First-principles data

compound, space group, system, theory, remark, result
S2As2O9, #14, external pressure of 2 GPa, r²SCAN+D3(BJ)+SOC, doubtful, directionally averaged hole effective mass (harmonic mean) 2.089 m0
C10H10Br4N2Pt, #12, using the C10H10Cl4N2Pt cell parameters, HSE06+D3(BJ), doubtful, directionally averaged hole effective mass (harmonic mean) 1.954 m0
CsRbMnCl4Br2, I-4m2, -, r2SCAN meta-GGA, doubtful, directionally averaged hole effective mass (harmonic mean) 1.453 m0
C16H12S2, #4, -, rVV10, doubtful, directionally averaged hole effective mass (harmonic mean) 5.599 m0
Sn3S5Te, #157, -, rev-vdW-DF2, doubtful, directionally averaged hole effective mass (harmonic mean) 1.006 m0
ZnPb4Te2Se3, #8, -, r2SCAN meta-GGA, doubtful, directionally averaged hole effective mass (harmonic mean) 0.276 m0
Sr2CdH6, #139, -, DFT (PBEsol), -, directionally averaged hole effective mass (harmonic mean) 0.248 m0
ordered Ta1.5Nb0.5O5, #8, -, DFT (PBEsol), doubtful, directionally averaged hole effective mass (harmonic mean) 2.167 m0
HgZn4S2Te3, Cm, -2.25% biaxial strain in the (001) plane, DFT (PBEsol), -, "directionally averaged hole effective mass (harmonic mean) 0.153 m0; strain energy 7.123 meV atom⁻¹; average in-plane normal stress (+ tensile, − compressive) -1.969 GPa"
BaPb2Te3, #164, (0001) in-plane biaxial strain of -1%, r2SCAN meta-GGA, -, "directionally averaged hole effective mass (harmonic mean) 0.303 m0; median energy of optical transitions 3.220 eV; strain energy 1.341 meV atom⁻¹; average in-plane normal stress (+ tensile, − compressive) -0.525 GPa"
NaSr2Pb2B3N6, #69, -, r2SCAN meta-GGA, -, directionally averaged hole effective mass (harmonic mean) 0.552 m0
Al2TeS4, #12, "[010], [100] shear strain component = +4.5%", rev-vdW-DF2, -, directionally averaged hole effective mass (harmonic mean) 0.841 m0; strain energy 1.171 meV atom⁻¹; τ_shear 0.356 GPa
ordered Ge0.25Sn0.75O2, #10, -, GLLB-SC, -, directionally averaged hole effective mass (harmonic mean) 1.790 m0
PbSnMgSe3, #107, -, PBEsol+SOC, doubtful: the gap is so narrow that the bands may be inverted, directionally averaged hole effective mass (harmonic mean) 0.124 m0
C24H15F6O8BiS8, #2, -, r²SCAN+D3(BJ), -, directionally averaged hole effective mass (harmonic mean) 1.685 m0
CdGa4As4Se, #160, -, r2SCAN meta-GGA, -, directionally averaged hole effective mass (harmonic mean) 0.116 m0